At the GAM level, tetragonal BaBiCdF [P4/nmm, tetragonal] shows a theoretical band-gap energy of 0.37 eV.
According to r2SCAN+rVV10, a neutral Ni-on-Pd antisite (NiPd) in cubic Ni4PdSc [F-43m, cubic] (cell size N_atoms = 24) has an average DOS within approximately ±0.4 eV of the Fermi level of 1.242 states/eV per atom.